binary-encounter-Bethe (BEB) theory on G0W0 levels//ωB97X-D3(BJ) gives gaseous ScCp (name: (cyclopentadienyl)scandium) (remark: not checked against measurements) a Maxwellian electron-impact ionization rate coefficient at T_e = 2 eV of 3.3e-15 m³/s, a Maxwellian electron-impact ionization rate coefficient at T_e = 3 eV of 1.3e-14 m³/s, a Maxwellian electron-impact ionization rate coefficient at T_e = 5 eV of 4.7e-14 m³/s and a Maxwellian electron-impact ionization rate coefficient at T_e = 10 eV of 1.6e-13 m³/s.
HSE06 + one-dimensional multiphonon theory gives a Zn–vacancy defect pair (ZnGa–VGa) in GaN (total spin moment of 3 μB in the -1 charge state and 2 μB in the -2 charge state) (remark: the spin is unsure; the pair isn't bound at some charges; the carrier moves to other atoms on the way, and a lower barrier may exist; other routes probably dominate; such values missed their lab check badly, and real capture can be far faster) a direct MPE hole capture cross section at 300 K (initial charge -2) of 3.2e-21 cm², a direct MPE hole capture cross section at 150 K (initial charge -2) of 2.9e-21 cm², a direct MPE hole capture cross section at 450 K (initial charge -2) of 6.9e-21 cm², a nonradiative hole capture coefficient at 300 K, direct multiphonon emission, for a centre initially in charge state -2 of 3.2e-14 cm³/s and a thermal activation energy of σ_p near 300 K, hole capture by the defect in charge state -2 of 0.03 eV.
r2SCAN+rVV10 gives Ca/W co-substituted Pca2₁ HfO₂ (Ca on 6.25% of cation sites, W on 6.25% of cation sites) (σ = 0, Hf₂₈Ca₂W₂O₆₄ SQS (one configuration), monodomain, direction 1 = longest axis, direction 3 = +P defined from the fluorite structure) (remark: not checked against measurements) a piezoelectric constant e33 of -1.46 C/m2, a piezoelectric constant e31 of -1.89 C/m2, a piezoelectric constant e32 of -1.49 C/m2, a piezoelectric constant e15 of -0.25 C/m2 and a piezoelectric constant e24 of 0.66 C/m2.
RPBE on r2SCAN+rVV10 geometries predicts that Sr adatom on free-standing h-BN monolayer containing a four-atom nanopore (one N and its three nearest neighbours) with one H attached to each of its 6 rim atoms (remark: not checked against measurements) has an E_b for penetration through the sheet, from the landing site of 1.98 eV.
G0W0@ωB97X-D3(BJ)//ωB97X-D3(BJ) predicts that gaseous TaCl4(NEt2) (name: tetrachloro(diethylamido)tantalum) (remark: not checked against measurements) has an E_B of occupied level 19 (numbered from the HOMO, degenerate levels grouped) of 23.7 eV, an E_B of occupied level 20 (numbered from the HOMO, degenerate levels grouped) of 24.2 eV, an E_B of occupied level 21 (numbered from the HOMO, degenerate levels grouped) of 24.3 eV, an E_B of occupied level 22 (numbered from the HOMO, degenerate levels grouped) of 24.9 eV, an E_B of occupied level 23 (numbered from the HOMO, degenerate levels grouped) of 25.0 eV and an E_B of occupied level 24 (numbered from the HOMO, degenerate levels grouped) of 28.6 eV.
DD-PBE0 on HSE06 geometries predicts that a N–S defect pair (NO–SO) in α-quartz SiO₂ [P3₂21] (charge 0, spin 1/2, about C1 symmetry, nucleus: Si with 2 O at 1.61 to 1.62 Å, 1 N at 1.68 Å and 1 S at 2.09 Å, 1.68 Å from the atom with the most spin) has a local spin population from Voronoi analysis of -0.003 electrons.
HSE06 ΔSCF on r2SCAN geometries predicts that an In atom (with a share of the trapped electrons; neighbours O at 2.14, 2.14, 2.17 and 2.20 Å; nearest metal Ga at 2.76 Å; 1.41 Å from the defect) at an O vacancy (charge 0; the missing O was bonded to 2 In, 1 Ga and 1 Zn; nearest metals In at 1.4 Å, Ga at 1.7 Å, In at 2.5 Å, Zn at 2.6 Å and In at 3.5 Å) in amorphous InGaZnO_x (In/Ga/Zn molar ratio 10/1/1) (remark: not checked against measurements; a learned potential made the glass) has an In 3d core-level binding energy shift relative to the In average in the defect-free film of -0.68 eV.
r2SCAN-D4/SMD//B3LYP-D4 gives the splitting of Zr(OH)F₂-OZr(OH)₃ (ZrO₂ model cluster) at the Zr–O bond by H₂O₂ (its O–O bond remaining unbroken) under aqueous conditions (3 additional explicit water molecules, 1 M etchant, pathway in which the metal first binds the incoming group) (remark: this method missed its lab check; includes the metal's uptake of water; the metal may hold too few waters; forms with a further bridge, which can be much lower, were left out) a Gibbs free energy of association of the separated reactants into the reactant complex at 25 °C of -81.4 kJ/mol, an activation free energy from the separated reactants to the first transition state (Zr–O bond formation) at 25 °C of -66.1 kJ/mol, a G(first intermediate) − G(separated reactants) at 25 °C (intermediate with the bond intact and a new non-water group on the metal) of -91.7 kJ/mol, a G(INT2) − G(separated reactants) at 25 °C (bond intact, new non-aqua ligand on the metal) of -114.2 kJ/mol, a Gibbs free energy of TS3 (2 H transfers) relative to the separated reactants at 25 °C of -72.2 kJ/mol and a Gibbs free energy at 25 °C of the 3rd intermediate (bond uncleaved, newly coordinated non-aqua ligand on the metal) minus that of the isolated reactants of -126.8 kJ/mol.